{"compound": "Co6GaAl5", "space_group": "Cmmm", "system": "(010)-oriented surface, 12.0 Å film", "method": "hybrid DFT (HSE06)", "electron work function [eV]": 4.76}